crystal & space group & functional & permittivity at 633 nm (ε1) & permittivity at 633 nm (ε2) \\
\hline
WFe3 & Immm & r2SCAN meta-GGA & 4.7 & 29 \\